formula & symmetry & method & remark & calculated energy gap [eV] & experimental value \\
\hline
cubic ZrOS & - & GW (G0W0@r2SCAN) & - & 3.81 & - \\
Yb₂Cu(BO₃)₂ & C2/m & hybrid DFT (HSE06) & - & 0.22 & - \\
RaMgPb & P4/nmm & hybrid DFT (HSE06) & - & 0.00 & - \\
cubic rubidium thulium copper bromide (Rb$_3$Tm$_2$Cu$_4$Br$_{13}$) & Pn$\bar{3}$ & hybrid DFT (HSE06) & 4f levels left out & 3.75 & - \\
triclinic C$_{11}$H$_{13}$CrNO$_5$S & P$\bar{1}$ & hybrid DFT (HSE06) & - & 3.16 & - \\
cubic platinum gallium antimonide (PtGaSb) & F$\bar{4}$3m & hybrid DFT (HSE06) & - & 0.00 & - \\
Ba3Pd6Sb2As & P-3m1 & r2SCAN+rVV10 & - & 0.00 & - \\
monoclinic VRh$_4$Pt$_2$ intermetallic & C2/m & DFT (r2SCAN) & - & 0.00 & - \\
triclinic Sr$_2$CuH$_2$Se$_4$O$_{12}$ & P$\bar{1}$ & r2SCAN+U & - & 2.52 & - \\
monoclinic Ga$_{10}$Pb$_3$GeO$_{20}$ & C2/m & hybrid DFT (HSE06) & - & 4.34 & - \\
tetragonal calcium iridium platinum nitride (Ca$_2$IrPtN) & P4/mmm & DFT (r2SCAN) & - & 0.00 & - \\
Ca2Cu2Au & C2/m & DFT (r2SCAN) & - & 0.00 & - \\
tetragonal potassium germanide (KGe) & I4$_1$/acd & hybrid DFT (HSE06) & - & 1.48 & - \\
tetragonal lithium ruthenium arsenide (LiRuAs) & P4/nmm & hybrid DFT (HSE06) & - & 0.00 & - \\
monoclinic gallium titanium telluride (GaTi$_2$Te$_4$) & C2/m & r2SCAN+rVV10 & - & 0.00 & - \\
tetragonal V$_3$Mo$_2$Pd intermetallic & P4/mmm & DFT (r2SCAN) & - & 0.00 & - \\
orthorhombic RuO$_2$F & Pnna & hybrid DFT (HSE06) & - & 2.38 & - \\
orthorhombic cesium europium indium telluride (CsEuInTe$_3$) & Cmcm & hybrid DFT (HSE06) & - & 0.93 & - \\
orthorhombic cesium silver uranium sulfide (CsAgUS$_3$) & Cmcm & hybrid DFT (HSE06) & - & 2.24 & - \\
cubic MgPtZn$_2$ intermetallic & Fm$\bar{3}$m & DFT (r2SCAN) & - & 0.00 & - \\
tetragonal barium zinc americium oxide (BaZnAm$_2$O$_5$) & I4/mcm & hybrid DFT (HSE06) & - & 2.60 & - \\
triclinic C$_7$H$_8$AuBrN$_2$ & P$\bar{1}$ & hybrid DFT (HSE06) & - & 4.19 & - \\
monoclinic potassium protactinium sulfide (K$_5$PaS$_5$) & C2/m & hybrid DFT (HSE06) & - & 3.19 & - \\
monoclinic K$_2$RuN$_3$O$_5$Cl$_3$ & P2$_1$/m & hybrid DFT (HSE06) & - & 3.52 & - \\
rhombohedral AcBr$_2$F & R3m & hybrid DFT (HSE06) & - & 5.33 & - \\
SrCaZnAsP & Cmc21 & hybrid DFT (HSE06) & - & 1.45 & - \\
Rb2SrU2S7 & I4/mmm & r2SCAN+rVV10 & - & 1.16 & - \\
monoclinic potassium lithium iron chloride (KLiFeCl$_4$) & P2$_1$ & hybrid DFT (HSE06) & - & 3.89 & - \\
monoclinic rubidium chromium fluoride (RbCr$_2$F$_7$) & P2/m & hybrid DFT (HSE06) & - & 5.15 & - \\
monoclinic K$_4$NpO$_{10}$S$_2$Cl & P2/c & hybrid DFT (HSE06) & - & 4.09 & - \\
RbYHgS3 & Cmcm & hybrid DFT (HSE06) & - & 2.96 & - \\
tetragonal CdSiAs$_2$ & P$\bar{4}$m2 & hybrid DFT (HSE06) & - & 0.25 & CdSiAs2 (chalcopyrite, I-42d): band gap 1.51 eV \\